gaseous Zr(tBu)(OMe)3⁻ (doublet, anion of: (tert-butyl)trimethoxozirconium) was studied in ωB97X-D3(BJ) (remark: the ion is at best metastable), where its largest oxygen–zirconium–oxygen bond angle equals 155 degrees.